Calculated properties

According to DFT-LDA, Cs2Pb2Br3Cl3 (Cm) (remark: doubtful: it relaxed to a cell whose proportions differ from the given one's by over 8%) has a bulk modulus K of 25 GPa. At the SG4 level, MgBe2SeS2 (Cc) (-2.4% uniaxial strain along [001]) shows a lowest q = 0 optical phonon frequency ν_opt (minus sign if imaginary) of 82.26 cm-1. At the r²SCAN level, SrPtGe3 (I4mm) (+3.6% uniaxial strain parallel to [001]) shows a cell volume per atom of 20.8 Å^3/atom. According to GGA-PBEsol, TaRhNiCu (I-4m2) (remark: without LO-TO splitting) has a highest optical phonon frequency at Γ of 234 cm-1.